Simulation summary

LuNi2B2C in I4/mmm; MS2 (remark: doubtful: the average over energy may be far from the value at the Fermi level itself, and can even change the other way); DOS near E_F (about ±0.2 eV): 0.484 states/eV per atom
BiNb2SbS4 in P-3m1, on the lattice of BiNb2AsS4; SCAN (remark: doubtful); DOS near E_F (about ±0.2 eV): 0.188 states/eV per atom
CoPtCu2 in Cmmm, No. 65; DFT-LDA; DOS near E_F (about ±0.2 eV): 1.242 states/eV per atom; average Fermi velocity: 2.503 10⁵ m/s; near-E_F spin polarization: -71.10 %; highest spin magnetic moment among all atomic sites: 1.750 μB
InGaNAs in R3m, No. 160, +2.4% biaxial strain in the (0001) plane; r²SCAN; DOS near E_F (about ±0.2 eV): 0.191 states/eV per atom; strain energy E_s: 8.530 meV atom⁻¹; ⟨σ_∥⟩ (tension positive): 2.921 GPa